DFT results

Task: estimate the r2SCAN result for K2Na2SSe in P4mm.
Answer: lattice parameter a 4.654 Å and cell length c 7.561 Å